Calculated properties

When a tungsten substitutional on tin (W_Sn) in rock-salt tin selenide in Fm-3m (substituted fraction x = 1/16) is calculated with DFT (PBEsol) (remark: doubtful), the substitutional energy is 3.25 eV.